Calculated properties

crystal & space group & system & functional & remark & result \\
\hline
tetragonal NbRh₂Fe & P4/mmm, No. 123 & - & rVV10 & doubtful: the cell is unstable against strain in DFT & C11 200.9 GPa; C12 263.7 GPa; C13 129.1 GPa; C33 368.9 GPa; C44 74.95 GPa \\
rhombohedral Y₃Ni₃Mg₂N₂ & R3̄m, No. 166 & - & DFT (PBEsol) & doubtful: the cell is unstable against strain in DFT & C11 83.88 GPa; C12 100.2 GPa; C13 69.36 GPa; C33 190.5 GPa; C44 7.55 GPa \\
TiIr2Al & Fm-3m & - & rVV10 & doubtful: the cell is unstable against strain in DFT & C11 51.39 GPa; C12 299.4 GPa; C44 102.5 GPa \\
Ca2MgAg4In3 & P-4m2 & - & PET-MAD-S 1.6 (machine-learned potential) & - & C11 46.96 GPa; C12 52.43 GPa; C13 48.93 GPa; C33 84.96 GPa; C44 23.19 GPa \\
Cu3TeO3F3 & R3 & - & DFT (PBEsol) & doubtful: the cell is unstable against strain in DFT & C11 120.3 GPa; C12 151.5 GPa; C13 72.30 GPa; C33 109.0 GPa; C44 -23.53 GPa \\
tetragonal Hf₃SiO₈ & I4̄2m, No. 121 & - & DFT (PBEsol) & doubtful: the cell is unstable against strain in DFT & C11 364.4 GPa; C12 247.2 GPa; C13 134.5 GPa; C33 362.3 GPa; C44 -5.78 GPa \\
NaCl-type NpBi & - & - & HSE06 hybrid DFT & doubtful: the cell is unstable against strain in DFT & C11 179.1 GPa; C12 5.34 GPa; C44 -23.40 GPa \\
tetragonal Pb₂SnSiP₄ & I4̄, No. 82 & - & PET-OMAD-S (machine-learned potential) & - & C11 105.6 GPa; C12 60.42 GPa; C13 35.20 GPa; C33 39.53 GPa; C44 10.62 GPa \\
tetragonal TiGe & P4/mmm, No. 123 & - & r2SCAN meta-GGA & doubtful: the cell is unstable against strain in DFT & C11 213.1 GPa; C12 65.30 GPa; C13 92.22 GPa; C33 227.0 GPa; C44 30.06 GPa \\
Ti2N2O & P-3m1 & - & DFT (PBEsol) & doubtful: the cell is unstable against strain in DFT & C11 345.9 GPa; C12 212.4 GPa; C13 157.3 GPa; C33 271.0 GPa; C44 95.92 GPa \\
tetragonal Sc₂Bi₂TeSe & P4mm, No. 99 & - & PET-OMAD-S (machine-learned potential) & - & C11 105.4 GPa; C12 72.00 GPa; C13 32.63 GPa; C33 110.5 GPa; C44 -20.98 GPa \\
CoAg6 & R-3m & - & PET-OMat-S (machine-learned potential) & - & C11 142.6 GPa; C12 78.08 GPa; C13 56.24 GPa; C33 163.4 GPa; C44 11.87 GPa \\
trigonal Pd₅Cu₄Ge₂Sb & P3m1, No. 156 & - & PET-OMat-S (machine-learned potential) & - & C11 168.2 GPa; C12 147.1 GPa; C13 96.34 GPa; C33 126.3 GPa; C44 9.22 GPa \\
Pb4Si7C & P3m1 & - & PET-MAD-S 1.6 (machine-learned potential) & - & C11 44.00 GPa; C12 82.86 GPa; C13 38.46 GPa; C33 125.4 GPa; C44 24.23 GPa \\
rhombohedral RuGaH₆ & R3̄, No. 148 & - & DFT (PBEsol) & doubtful: the cell is unstable against strain in DFT & C11 16.64 GPa; C12 67.10 GPa; C13 40.10 GPa; C33 113.6 GPa; C44 -9.11 GPa \\
cubic YAu₂Al & Fm3̄m, No. 225 & - & PET-OMAD-S (machine-learned potential) & - & C11 125.8 GPa; C12 95.21 GPa; C44 -8.21 GPa \\
rhombohedral K₂PdBr₆ & R3̄, No. 148 & - & BEEF-vdW & doubtful: the cell is unstable against strain in DFT & C11 15.63 GPa; C12 10.80 GPa; C13 8.94 GPa; C33 18.16 GPa; C44 3.92 GPa \\
tetragonal SrLaN & P4/nmm, No. 129 & - & SG4 & - & C11 38.21 GPa; C12 77.78 GPa; C13 10.20 GPa; C33 20.11 GPa; C44 13.68 GPa \\
tetragonal Pb₃In₂O₅Se & P4/mmm, No. 123 & - & SevenNet-0 (machine-learned potential) & doubtful: the cell is unstable against strain in DFT & C11 116.3 GPa; C12 114.3 GPa; C13 67.13 GPa; C33 80.24 GPa; C44 -12.46 GPa \\
KAg3HgC6N6 & P312 & - & SevenNet-0 (machine-learned potential) & - & C11 18.03 GPa; C12 15.91 GPa; C13 29.36 GPa; C33 81.07 GPa; C44 -11.42 GPa \\
trigonal BaSrCr₄O₈ & P3̄1m, No. 162 & - & PET-OMat-S (machine-learned potential) & - & C11 75.35 GPa; C12 117.2 GPa; C13 55.15 GPa; C33 111.5 GPa; C44 -9.22 GPa \\
rhombohedral CaPt₄In₂Sn & R3̄m, No. 166 & at the lattice parameters of CaAu₄In₂Sn & PET-OMat-S (machine-learned potential) & - & C11 16.91 GPa; C12 -12.00 GPa; C13 19.90 GPa; C33 -18.52 GPa; C44 -7.71 GPa \\
rhombohedral Ga & R3̄m, No. 166 & - & PET-OMAD-S (machine-learned potential) & - & C11 69.50 GPa; C12 53.27 GPa; C13 44.08 GPa; C33 71.85 GPa; C44 -16.37 GPa \\
rhombohedral RbYCl₂Br₂ & R3m, No. 160 & - & PET-OMat-S (machine-learned potential) & - & C11 14.76 GPa; C12 41.60 GPa; C13 14.63 GPa; C33 26.35 GPa; C44 11.60 GPa \\